Computed values

| Compound | Symmetry | Case | Method | Remark | Result | expt. |
|---|---|---|---|---|---|---|
| MnSi | P63/mmc | started as wurtzite | LDA | - | density of states within about 0.2 eV of the Fermi energy 1.030 states/eV per atom; Fermi velocity averaged over the Fermi surface 2.361 10⁵ m/s; spin polarization near E_F -0.39 %; largest single-site spin moment (m_max) 1.600 μB | MnSi (cubic B20, P213): ordered moment 0.4 μB (for Mn, helimagnetic ordered state) |
| NiAs-type MoN | #194 | sheared by +2.25% between the [1-100] and [11-20] axes | MACE-MPA-0 (machine-learned potential) | - | strain-induced change in total energy 3.033 meV per atom; shear stress 4.341 GPa | - |
| CdZnSc4O8 | #216 | - | SevenNet-0 (machine-learned potential) | - | E_form -2.90 eV/atom | - |
| CdGe2SiTe5 | #156 | (0001) biaxial strain, ε = -0.8% | PBE | - | density of states within about 0.2 eV of the Fermi energy 0.572 states/eV per atom | - |
| HfSnS4 | #156 | (0001) biaxial strain, ε = -1% | PBE0 | - | computed E_g 2.64 eV | - |
| KLiTa2O6 | #146 | - | PBEsol | - | c33 39.66 GPa; c44 12.01 GPa; ν_H 0.291; polycrystalline longitudinal elastic wave velocity v_l 4.029 km s⁻¹; shear sound speed (polycrystalline) 2.188 km s⁻¹; elastic Debye temperature θ_D 294.2 K | - |
| half-Heusler TiPtGe | #216 | - | r²SCAN | - | E_form -0.98 eV/atom | - |
| TaNbC2 | #187 | - | PBE | - | volume per atom 11.2 Å^3/atom | - |
| BaLaZn2Ge2 | #187 | - | MACE-MPA-0 (machine-learned potential) | - | Hill-averaged shear modulus G_H 31.59 GPa; modulus of elasticity (Hill average) 77.73 GPa; c11 101.2 GPa; c12 20.87 GPa; c13 28.29 GPa; c33 76.49 GPa | - |
| SnTiMoS6 | Cm | - | LAK | - | density of states within about 0.2 eV of the Fermi energy 0.413 states/eV per atom | - |
| Ge2Al2O5 | #164 | - | rev-vdW-DF2 | - | E_form -1.96 eV/atom | - |
| HfZr4C2N3 | R-3m | +3.6% uniaxial strain along [0001], other dimensions held | r2SCAN+rVV10 | - | density of states within about 0.2 eV of the Fermi energy 0.254 states/eV per atom | - |
| NaLiC2 | #44 | (010) biaxial strain, ε = +2% | PET-OMAD-S (machine-learned potential) | - | lowest zone-center optical phonon frequency (negative if imaginary) 150.8 cm-1 | - |
| GeSi2N4 | #6 | (001) biaxial strain, ε = +1.2% | PET-OMat-S (machine-learned potential) | - | strain-induced change in total energy 3.943 meV per atom; mean in-plane normal stress in the tension-positive convention 4.606 GPa | - |
| InHgS | #123 | - | r²SCAN | doubtful: it includes the strain energy of another functional's geometry | E_form 0.12 eV/atom | - |
| HfGeSiN4 | #6 | - | PBE | doubtful | hole effective mass (harmonic mean over directions) 1.665 m₀ | - |